Within r²SCAN, Ti2Si2AsSe in P4mm is found to have a dNN(Si–Si) of 2.46 angstrom, a closest Ti–As contact distance of 2.61 angstrom and a closest Ti–Se contact distance of 2.65 angstrom.
Within r²SCAN, YbMnGe in Pnma is found to have an imaginary dielectric function ε2 (interband only) at 3 eV of 13 and an imaginary dielectric function ε2 (interband only) at 5 eV of 8.0.